Calculated properties

| compound | symmetry | system | theory | remark | result |
|---|---|---|---|---|---|
| orthorhombic As$_2$O$_5$ | - | F replacing O, at (0.1, 0.32, 0.54), Wyckoff 4a | DD-RSH-CAM | further charges may be stable | (+/-) defect level above the top of the valence band 5.21 eV; (+/-) defect level below the bottom of the conduction band 0.70 eV |
| Pb$_{0.125}$Ge$_{0.875}$Se | Pnma | random substitutional alloy | r2SCAN+rVV10 | - | mixing energy per atom (ΔE$_{mix}$) 8.8 meV per atom; interaction parameter Ω 0.161 eV per shared site; calculated density 5.72 g/cm^3; (V − V$_{Vegard}$)/V$_{Vegard}$ 0.6 % |
| B | Pnnm | interstitial B, in the growth that favours it most | r2SCAN with HSE06 band edges | further charges may be stable | formation energy E$_f$ of the defect with charge +3 for a Fermi level at the top of the valence band 1.69 eV; formation energy E$_f$ of the defect with charge +2 for a Fermi level at the top of the valence band 2.10 eV; formation energy E$_f$ of the defect with charge +1 for a Fermi level at the top of the valence band 2.59 eV; formation energy E$_f$ of the defect with charge 0 for a Fermi level at the top of the valence band 4.76 eV |
| Ag$_2$In$_2$SeS$_3$ | C2 | Ni replacing In, at the chemical potential limit most favorable to the defect | r2SCAN+rVV10 with HSE06 band edges | - | formation energy E$_f$ of the defect with charge +2 for a Fermi level at the top of the valence band 1.74 eV; formation energy E$_f$ of the defect with charge +1 for a Fermi level at the top of the valence band 1.17 eV; formation energy E$_f$ of the defect with charge 0 for a Fermi level at the top of the valence band 0.96 eV; formation energy E$_f$ of the defect with charge -1 for a Fermi level at the top of the valence band 1.78 eV; formation energy E$_f$ of the defect with charge -2 for a Fermi level at the top of the valence band 3.86 eV |
| V$_2$P$_4$S$_{13}$ | P$\bar{1}$ | (001) face, P-terminated, with S and 2 S beneath | r2SCAN+rVV10 | - | outward relaxation of surface P atoms relative to the slab center 0.03 Å |
| AlB2-type YB2 | P6/mmm | (10-11) surface, ending in B over Y | DFT-r2SCAN | - | electron work function 3.20 eV |
| GaAl$_7$N$_8$ | Cm | missing Ga atom | DFT-HSE06 | - | (2-/3-) defect level above the top of the valence band 2.94 eV; (2-/3-) defect level below the bottom of the conduction band 2.29 eV |
| β-Si$_3$N$_4$ | P6$_3$/m | O hopping between interstitial positions, charge state -2 | DFT-r2SCAN | - | E$_m$ along [0 0 1] 0.56 eV; upper bound to the energy barrier for migration in three dimensions 2.56 eV |